Computed values

Q: What does ωB97M-V/SMD//B3LYP-D4 with no outer waters give for aqueous [Pt(NO3)(OH)(H2O)2] (square planar, singlet, ligand bound by 1 O; ligand, in any protonation state: nitrate)?
A: The q_IAO(Pt) is 0.90 e, the NO3 ligand charge (IAO) is -0.69 e, the mean IAO fragment charge per aquo ligand is 0.19 e, the IAO fragment charge of the hydroxido ligand is -0.59 e and the IAO partial charge of the most positively charged hydrogen atom is 0.454 e.